When the W3Al2GeSi3 (201) surface [C2] is calculated with DFT (r2SCAN), the workfunction is 4.51 eV.
When the (221) surface of B2 RuGa [Pm-3m] is calculated with DFT (r2SCAN), the workfunction is 4.78 eV.